DFT results

tetragonal FeGe2 in P4/mmm was studied in MACE-MPA-0 (machine-learned potential), where its lowest Γ-point phonon frequency excluding acoustic modes (imaginary reported as negative) equals 111.5 cm-1.
Within PET-MAD-S 1.6 (machine-learned potential), rhombohedral CdBe4S3Se2 in R3m is found to have a lowest Γ-point phonon frequency excluding acoustic modes (imaginary reported as negative) of 45.75 cm-1.
Within PET-OMAD-S (machine-learned potential), orthorhombic Na3Cu3NAs in Pmmm is found to have a lowest Γ-point phonon frequency excluding acoustic modes (imaginary reported as negative) of -306.1 cm-1.
Within GFN1-xTB (tight binding), trigonal InGa2As3 in P3m1 is found to have a lowest Γ-point phonon frequency excluding acoustic modes (imaginary reported as negative) of 26.37 cm-1.
rhombohedral NiAg in R-3m was studied in EAM (force field), where its lowest Γ-point phonon frequency excluding acoustic modes (imaginary reported as negative) equals 94.07 cm-1.
trigonal Cd2AsBr in P3m1 was studied in DFT (PBEsol), where its lowest Γ-point phonon frequency excluding acoustic modes (imaginary reported as negative) equals 30.75 cm-1.
Within DFT (PBE), 2H delafossite CuInO2 (-1.6% biaxial strain parallel to (11-20)) is found to have a lowest Γ-point phonon frequency excluding acoustic modes (imaginary reported as negative) of 29.28 cm-1.
La2GeSiO7 in Cm was studied in SevenNet-l3i5 (machine-learned potential), where its lowest Γ-point phonon frequency excluding acoustic modes (imaginary reported as negative) equals 58.91 cm-1.
Within DFT (r2SCAN), beta-LiAl is found to have a lowest Γ-point phonon frequency excluding acoustic modes (imaginary reported as negative) of 274.3 cm-1.
Within MACE-MPA-0 (machine-learned potential), Ga2AlAs3 in P3m1 (+2% uniaxial strain along [11-20], other dimensions held) is found to have a lowest Γ-point phonon frequency excluding acoustic modes (imaginary reported as negative) of 52.68 cm-1.
Within DFT (PBE), cubic HgPb2TeO6 in Fm-3m is found to have a lowest Γ-point phonon frequency excluding acoustic modes (imaginary reported as negative) of -211.1 cm-1.
Within DFT (PBEsol), tetragonal ZnIn2Se4 in I-4 (+2% biaxial strain parallel to (001)) is found to have a lowest Γ-point phonon frequency excluding acoustic modes (imaginary reported as negative) of 65.66 cm-1.
trigonal Cu2InAlO4 in P-3m1 (+3.6% uniaxial deformation along [1-100]) was studied in DFT (PBE), where its lowest Γ-point phonon frequency excluding acoustic modes (imaginary reported as negative) equals 51.11 cm-1.
Within MEAM (force field), TiN (-1% uniaxial deformation along [001]) is found to have a lowest Γ-point phonon frequency excluding acoustic modes (imaginary reported as negative) of 461.2 cm-1.
tetragonal InBP2 in P-4m2 was studied in DFT (LDA), where its lowest Γ-point phonon frequency excluding acoustic modes (imaginary reported as negative) equals 120.2 cm-1.
Ag3CuSn4 in P-3m1 was studied in DFT (PBE), where its lowest Γ-point phonon frequency excluding acoustic modes (imaginary reported as negative) equals 46.13 cm-1.
Within DFT (PBE), Sc2InN3 in I4/mmm is found to have a lowest Γ-point phonon frequency excluding acoustic modes (imaginary reported as negative) of 130.1 cm-1.
Within PBE+D3(BJ), trigonal MgGeN2 in P3m1 (-0.75% biaxial strain parallel to (0001)) is found to have a lowest Γ-point phonon frequency excluding acoustic modes (imaginary reported as negative) of 152.2 cm-1.
MgHg3ZnTe5 in Cm was studied in SevenNet-l3i5 (machine-learned potential), where its lowest Γ-point phonon frequency excluding acoustic modes (imaginary reported as negative) equals 21.68 cm-1.
Within GFN1-xTB (tight binding), GaAl4P5 in Imm2 is found to have a lowest Γ-point phonon frequency excluding acoustic modes (imaginary reported as negative) of 81.96 cm-1.
antifluorite Na2Te (+0.8% uniaxial deformation along [111]) was studied in PW91, where its lowest Γ-point phonon frequency excluding acoustic modes (imaginary reported as negative) equals 128.8 cm-1 and its mean clamped-ion dielectric constant equals 4.276.
orthorhombic Ge2SSe in Pmm2 was studied in DFT (PBE), where its lowest Γ-point phonon frequency excluding acoustic modes (imaginary reported as negative) equals -97.41 cm-1.
Within PET-OMat-S (machine-learned potential), orthorhombic TaW4 in Fmmm is found to have a lowest Γ-point phonon frequency excluding acoustic modes (imaginary reported as negative) of 76.29 cm-1.
tetragonal BaTiO3 in P4mm was studied in SevenNet-0 (machine-learned potential), where its lowest Γ-point phonon frequency excluding acoustic modes (imaginary reported as negative) equals -96.66 cm-1.